Calculated properties

crystal & symmetry & system & functional & remark & result \\
\hline
Ge_W substitutional defect in amorphous W$_4$N & - & sample mean, one value per site & RPBE on r2SCAN geometries & not checked against measurements; a learned potential made the glass & E$_{sub}$ with μ_Ge and μ_W set to the bulk elements 0.22 eV \\
HfZrO4 & Pc & Sc on Hf's site next to Ta on Hf's site, polar orthorhombic phase, Hf and Zr in alternate (001) planes, charge +1, spin 1/2, about C1 symmetry, nucleus: O with 1 Hf at 2.02 Å, 1 Zr at 2.13 Å and 1 Sc at 2.15 Å, 2.68 Å from the atom with the most spin & HSE06 & - & isotropic part of the ¹⁷O hyperfine tensor -7.58 MHz; A$_{dip}$(¹⁷O) (A∥ = A$_{iso}$ + 2A_dip) -8.55 MHz; C$_Q$(¹⁷O) -0.86 MHz; electric field gradient asymmetry parameter 0.85; N↑ − N↓ in the atom's Voronoi cell 0.048 electrons; s-projected spin magnetization within the atom's PAW sphere 0.001 electrons \\
splitting of W(CH$_3$)(CH)* into co-products W(CH)* and CH$_3$* on the (110) face of tungsten & - & - & RPBE//rev-vdW-DF2 & - & activation energy (E$_a$) relative to the adsorbed reactant state 0.68 eV \\
an N vacancy with added 2 H near the interface of SiO2 on the polar faces of GaN & - & 1.3 Å into the GaN from interface 1, the Ga face, (0001), of GaN against SiO2 & HSE06 & one site in one model; the passivant doesn't stay bonded at the defect; the defect moves or rebonds away from this site; includes a wider rearrangement of the stack; its depth differs with its charge; this method missed its lab check & ε(+5/+1) − E$_{VBM}$, GaN 1.35 eV \\
process H$_2$O + Si(OH)$_3$(Ge(GeH$_3$)$_3$) → Si(OH)$_4$ + GeH(GeH$_3$)$_3$ in the aqueous phase & - & 1 M in pure H2O, no dissociation, no explicit solvent waters & PBE0-D3(BJ)/SMD//B3LYP-D4 & checked against only a few measurements & ΔG at 25 °C -84.3 kJ mol⁻¹ \\
3C-SiC (F-43m) with Be on 3.12% of the Si sites (1.5×10²¹ cm⁻³) & - & periodic array of neutral dopants, at the undoped r2SCAN lattice, site symmetry 3m, no spin-orbit coupling & HSE06 on r2SCAN geometries & not checked against measurements; another form is close in energy, and other methods may prefer it; its carriers are neither clearly free nor bound; the valence band edge is ill-defined & theoretical average energy above E$_V$ of the second-lowest minority-spin defect band in the gap 1.35 eV; theoretical bottom of the second-lowest minority-spin impurity band in the forbidden gap, referenced to the valence band top 1.07 eV; theoretical top of the second-lowest minority-spin impurity band in the gap above the valence band edge 1.55 eV; filling of the second-lowest minority-spin impurity band in the gap 0.0 %; localization on Be of the next-to-lowest minority-spin impurity band in the gap 8 %; contribution of the neighbors of Be to the second-lowest minority-spin impurity band in the gap 49 % \\
reaction AlH3(N(CH3)3)* → AlH3* + N(CH3)3* on Al-terminated θ-CuAl2(001) precovered with 2.2 Me-amd per nm² & - & 1.83 nm² cell, Me-amd: N,N'-dimethylacetamidinate & RPBE//rev-vdW-DF2 & the layer has a lower arrangement that the search missed; the layer rearranges into a higher form than its reference, and a lower one may exist; no saddle, and the path may rise further; the reactant is unbound in this method, so this means little & maximum energy along the proposed reaction path, relative to the adsorbed reactant 0.92 eV \\
low-cristobalite SiO$_2$(101) with 4.9 single silanol groups per square nanometre & - & reaction O-GaEt2* → O-Ga(CH2CH2)* + C2H6 (hydrogen transfer between ligands; following O-H* + GaEt3 → O-GaEt2* + C2H6; the grafted Ga is bonded to one O and one OH of the surface), A = 1.63 nm² per surface cell & HSE06-D3(BJ)//r2SCAN+rVV10 & not checked against measurements & reaction energy to the separated products 2.39 eV \\
gaseous LiH & - & name: lithium hydride & G0W0@ωB97X-D3(BJ)//ωB97X-D3(BJ) & - & binding energy of the occupied level numbered 1 from the HOMO, degenerate sets counted once 7.9 eV \\
thermal ALD of Pt on Pt(111) using Pt(CH$_2$CHCH$_2$)$_2$ and HCOOH & - & doses: 10 Pa for 2 s then 100 Pa for 10 s, with 5 s purges & a mean-field microkinetic model on r2SCAN+rVV10//rev-vdW-DF2 (worse than guessing on published processes) & this model missed its lab check; the precursor already loosens a ligand as it lands; the model has no sink for the precursor's carbon, so any that stays limits growth; unlimited, CVD-like growth from an endless supply of gas, with solid C favoured & net per-cycle Pt growth at 100 °C 17 atoms/nm²; net per-cycle Pt growth at 200 °C 6300 atoms/nm² \\
In at the Σ5 (001) twist grain boundary in fcc Rh & - & one solute atom per 0.72 nm² & r²SCAN & not checked against measurements & FS segregation energy with the solute in its most stable site on either fracture surface, substitutional site in bulk Rh as zero (negative = bound) -1.45 eV \\
hydrolytic cleavage of the silicon–oxygen bond of the SiO$_2$ model compound SiF$_3$-OSi(OH)$_3$ by H2O in an aqueous medium & - & microsolvated with 1 extra H2O, in neat H2O, associative (via adduct) & LC-ωPBE-D3(BJ)/SMD//B3LYP-D4 & this method missed its lab check; the vibrations don't confirm a saddle & Δ‡G at 25 °C (greatest increase from the reactants or any preceding local minimum) 48.9 kJ mol⁻¹; log10(k$_{Eyring}$/s⁻¹) per bond at 25 °C in pure water 4.2 \\
C on Hf's site near the interface of amorphous HfO2 on amorphous SiO2 & - & 0.1 Å into the amorphous SiO2 from interface 2, at a site bonded to 7 O & r²SCAN & one site in one model; a metastable level in HSE06; includes a wider rearrangement of the stack; not converged with the cell's size; the same calculation in HSE06 missed its lab check & E(+1/0) − E$_V$, with E$_V$ of amorphous HfO$_2$ 0.04 eV; E(0/-1) − E$_V$, with E$_V$ of amorphous HfO$_2$ 3.92 eV; E(-1/-2) − E$_V$, with E$_V$ of amorphous HfO$_2$ 1.90 eV; E(-2/-3) − E$_V$, with E$_V$ of amorphous HfO$_2$ 4.30 eV; E(-3/-4) − E$_V$, with E$_V$ of amorphous HfO$_2$ 3.43 eV \\
the reaction Co(acac)* → Co(CH3C(O)CC(CH3)O)* + H* on Co/Si-terminated CoSi2(110) & - & acac: acetylacetonate & RPBE//rev-vdW-DF2 & the surface itself rearranges; DFT didn't follow the whole path & activation energy (E$_a$) relative to the adsorbed reactant state 0.53 eV \\
Ir(acac)(CO)$_2$* → Ir(acac)(CO)* + CO* on Ir(211) with 7.7 NH nm⁻² preadsorbed & - & 1.82 nm² cell, acac: acetylacetonate & optB88-vdW//rev-vdW-DF2 & the same calculation in rev-vdW-DF2 missed its lab check on clean surfaces' barriers; the barrier may be far too high, as the path may not begin at the reactant's lowest pose; the surface itself rearranges; the layer rearranges into a higher form than its reference, and a lower one may exist & E$_{TS}$ − E(gas-phase reactant) -1.37 eV; transition-state energy relative to that on the clean surface, both referenced to the gas phase 2.86 eV \\
a single Ge adatom on Zn(0001) & - & - & r2SCAN+rVV10 & - & distance to the closest Zn atom at the energetically most favorable site 2.50 angstrom; z$_{ad}$ − z$_{top}$(clean) at the lowest-energy site 1.93 angstrom; Bader charge in the most favourable adsorption site -0.19 e; unsigned Hirshfeld spin moment of the adatom in its ground-state adsorption site 0.00 μB \\